DFT results

| formula | space group | system | method | remark | formation enthalpy [eV] |
|---|---|---|---|---|---|
| orthorhombic Ir$_5$AuZn$_6$ | Immm | Va$_{Ir}^{×}$ (site 1 of 3), 24-atom supercell, referenced to the pure elements | r2SCAN+SOC | doubtful: it includes the strain energy of another functional's geometry | 0.12 |
| ZrTi$_2$Se$_6$ | - | Va$_{Se}^{×}$ (next to 1 Ti and 2 Zr) in a sheet, 27-atom supercell, referenced to the pure elements | vdW-DF2 | doubtful: it includes the strain energy of another functional's geometry | 1.93 |
| monoclinic GaAl$_5$As$_6$ | P2 | Va$_{Al}^{×}$ (site 3 of 3), 24-atom supercell, referenced to the pure elements | N12 | doubtful: it includes the strain energy of another functional's geometry | 3.55 |
| monoclinic TeOSe | P2$_1$/m | Va$_{Te}^{×}$, 24-atom supercell, referenced to the pure elements | HSE06+D3(BJ) | doubtful: it includes the strain energy of another functional's geometry | 2.89 |
| PdNi2Ge2Si | P4mm | neutral Pd vacancy, 24-atom cell, from the pure elements | PET-OMat-S (machine-learned potential) | - | 1.33 |
| hexagonal ZrCu$_5$ | P6/mmm | Va$_{Cu}^{×}$ (8-fold site), in the copper-rich limit, using a cell of 36 atoms | PBEsol | - | 0.88 |
| rhombohedral MnIn$_2$SnO$_6$ | R$\bar{3}$ | Va$_{In}^{×}$, 30-atom supercell, referenced to the pure elements | HSE06 | not the ground state; doubtful: it includes the strain energy of another functional's geometry | 5.03 |
| tetragonal Sr$_2$Ir$_4$InSb$_3$ | P$\bar{4}$m2 | Va$_{Sb}^{×}$ (5-fold site), 40-atom supercell, referenced to the pure elements | LDA | doubtful: it includes the strain energy of another functional's geometry | 3.95 |